First-principles data

1. MnGa2O4 (manganese gallate) (Fd-3m), +3% strain along [110], no Poisson relaxation: PBEsol mean nearest-neighbor separation 2.015 angstrom, shortest bond length from Mn to its first coordination sphere 2.035 angstrom, longest Mn–neighbour distance in the first coordination sphere 2.046 angstrom
2. Zr3SiO8 (P2/m), on the lattice of Ti3SiO8: PBEsol mean nearest-neighbor separation 1.887 angstrom, mean bond length between the Zr site and its 6 nearest neighbours 2.016 angstrom
3. MoReS2Se2, sheet, -1.6% biaxial strain in its plane: PBE mean nearest-neighbor separation 2.434 angstrom, z_max − z_min of the atomic positions 3.525 angstrom, shortest bond length from Mo to its first coordination sphere 2.403 angstrom, longest Mo–neighbour distance in the first coordination sphere 2.589 angstrom
4. ordered WSe1.75Te0.25 (Cm), (100) in-plane biaxial strain of +2.4%, no out-of-plane cell relaxation: PBE+D3(BJ) mean nearest-neighbor separation 2.567 angstrom, shortest bond length from Te to its first coordination sphere 2.721 angstrom, longest Te–neighbour distance in the first coordination sphere 2.724 angstrom
5. TiGeSi2N4O2 (P1), +2% strain along [010], no Poisson relaxation: PBE mean nearest-neighbor separation 1.720 angstrom, shortest bond length from Ge to its first coordination sphere 1.800 angstrom, longest Ge–neighbour distance in the first coordination sphere 1.867 angstrom
6. Al4Sb3P (P-43m), on the lattice of Ga4Sb3P: PBEsol mean nearest-neighbor separation 2.497 angstrom, mean bond length between the Al site and its 4 nearest neighbours 2.576 angstrom
7. Ir8GeSi7 (Cm), on the lattice of Ni8GeSi7: PBEsol mean nearest-neighbor separation 2.285 angstrom, mean bond length between the Ir site and its 10 nearest neighbours 2.492 angstrom
8. Sn2CuPt (P-3m1), (0001) in-plane biaxial strain of +2%, no out-of-plane cell relaxation: LDA mean nearest-neighbor separation 2.660 angstrom, shortest bond length from Sn to its first coordination sphere 2.723 angstrom, longest Sn–neighbour distance in the first coordination sphere 2.726 angstrom
9. Td-tungsten telluride, under +2.25% shear between [010] and [100]: PBE+D3(BJ) mean nearest-neighbor separation 2.741 angstrom, shortest bond length from Te to its first coordination sphere 2.710 angstrom, longest Te–neighbour distance in the first coordination sphere 2.821 angstrom
10. NbTaCu2O6 (R3), using the Na2TaNbO6 cell parameters: PBE mean nearest-neighbor separation 1.972 angstrom, mean bond length between the Cu site and its 6 nearest neighbours 2.505 angstrom
11. WTa2S6 (Cm), (001) in-plane biaxial strain of +2.25%, no out-of-plane cell relaxation: PBE+D3(BJ) mean nearest-neighbor separation 2.443 angstrom, shortest bond length from W to its first coordination sphere 2.433 angstrom, longest W–neighbour distance in the first coordination sphere 2.436 angstrom
12. InTe, sheet, +2% biaxial strain in its plane: PBE mean nearest-neighbor separation 2.866 angstrom, z_max − z_min of the atomic positions 5.514 angstrom, shortest bond length from In to its first coordination sphere 2.827 angstrom, longest In–neighbour distance in the first coordination sphere 2.906 angstrom
13. Li2ClI (Amm2), on the lattice of In2ClI: rev-vdW-DF2 mean nearest-neighbor separation 2.476 angstrom, mean radius of the first coordination shell around the lithium site 3.404 angstrom
14. Ga2NP (P3m1), using the Al2NP cell parameters: PBEsol mean nearest-neighbor separation 2.042 angstrom, mean radius of the first coordination shell around the gallium site 2.032 angstrom
15. CuW (P4/nmm), using the TiCu cell parameters: PBE mean nearest-neighbor separation 2.580 angstrom, mean bond length between the W site and its 14 nearest neighbours 2.854 angstrom
16. wurtzite aluminum antimonide (P63mc), under +3% shear between [11-20] and [0001]: PBE mean nearest-neighbor separation 2.688 angstrom, shortest bond length from Al to its first coordination sphere 2.688 angstrom, longest Al–neighbour distance in the first coordination sphere 2.706 angstrom
17. Zn4Pb4S3Te5 (P3m1), using the Hg4Zn4S3Te5 cell parameters: PBEsol mean nearest-neighbor separation 2.573 angstrom, mean bond length between the Pb site and its 4 nearest neighbours 2.860 angstrom
18. AlGaSc2O6 (Cm), +1.5% strain along [100], no Poisson relaxation: PBEsol mean nearest-neighbor separation 1.930 angstrom, shortest bond length from Al to its first coordination sphere 1.918 angstrom, longest Al–neighbour distance in the first coordination sphere 2.020 angstrom
19. Ta2HfCaO8 (P2), -2.4% strain along [001], no Poisson relaxation: PBE mean nearest-neighbor separation 1.973 angstrom, shortest bond length from Ta to its first coordination sphere 1.890 angstrom, longest Ta–neighbour distance in the first coordination sphere 2.062 angstrom
20. GaBiMnTe4, freestanding sheet: PBE mean nearest-neighbor separation 2.869 angstrom, z_max − z_min of the atomic positions 10.73 angstrom, unit-cell edge length a 4.165 angstrom, mean bond length between the Ga site and its 6 nearest neighbours 3.003 angstrom
21. ordered W0.75Mo0.25S2 (P-6m2), (0001) in-plane biaxial strain of -4.5%, no out-of-plane cell relaxation: PBE+D3(BJ) mean nearest-neighbor separation 2.378 angstrom, shortest bond length from Mo to its first coordination sphere 2.370 angstrom, longest Mo–neighbour distance in the first coordination sphere 2.370 angstrom
22. NbHf2N3 (P-3m1): PBEsol (remark: doubtful) mean nearest-neighbor separation 2.222 angstrom, mean bond length between the Hf site and its 6 nearest neighbours 2.235 angstrom
23. NaHF2 (sodium hydrogen difluoride) (R-3m), -3.6% strain along [0001], no Poisson relaxation: PBEsol mean nearest-neighbor separation 1.423 angstrom, shortest bond length from Na to its first coordination sphere 2.284 angstrom, longest Na–neighbour distance in the first coordination sphere 2.284 angstrom
24. MgCuPI (P4/mmm), on the lattice of MgCuPBr: PBE mean nearest-neighbor separation 2.595 angstrom, mean bond length between the I site and its 6 nearest neighbours 2.663 angstrom
25. In2Te3, sheet: PBE mean nearest-neighbor separation 2.957 angstrom, z_max − z_min of the atomic positions 7.085 angstrom, unit-cell edge length a 4.273 angstrom, mean bond length between the In site and its 6 nearest neighbours 3.044 angstrom
26. Al2TiScO6 (P-3m1), using the ScYAl2O6 cell parameters: PBEsol mean nearest-neighbor separation 1.945 angstrom, mean bond length between the Ti site and its 6 nearest neighbours 2.150 angstrom
27. ZnIn2Se4 (zinc indium selenide) (Aem2), (001) in-plane biaxial strain of +2.4%, no out-of-plane cell relaxation: PBEsol mean nearest-neighbor separation 2.538 angstrom, shortest bond length from Se to its first coordination sphere 2.467 angstrom, longest Se–neighbour distance in the first coordination sphere 2.665 angstrom
28. RhNb (Pmma), +2% strain along [010], no Poisson relaxation: r2SCAN mean nearest-neighbor separation 2.753 angstrom, shortest bond length from Nb to its first coordination sphere 2.753 angstrom, longest Nb–neighbour distance in the first coordination sphere 3.018 angstrom
29. CdGa2O4 (Fd-3m), on the lattice of ZnGa2O4: PBE mean nearest-neighbor separation 1.993 angstrom, mean bond length between the Cd site and its 4 nearest neighbours 2.083 angstrom
30. ordered Si0.5Ge0.25Sn0.25 (P-4m2), +1.6% strain along [110], no Poisson relaxation: PBE mean nearest-neighbor separation 2.511 angstrom, shortest bond length from Sn to its first coordination sphere 2.602 angstrom, longest Sn–neighbour distance in the first coordination sphere 2.602 angstrom
31. ordered TiS1.75Te0.25 (R3m), using the Sn4S7Te cell parameters: PBEsol mean nearest-neighbor separation 2.408 angstrom, mean bond length between the Ti site and its 6 nearest neighbours 2.533 angstrom
32. In3AlAs4 (Cm), +0.75% shear strain between [001] and [010]: LDA mean nearest-neighbor separation 2.517 angstrom, shortest bond length from As to its first coordination sphere 2.437 angstrom, longest As–neighbour distance in the first coordination sphere 2.628 angstrom